Compound; Method; Cell length a [Å]; experiment
Cu3Au-type Pt3Sc; DFT-PBE; 4.001; a = 3.958 Å (ordered Cu3Au type)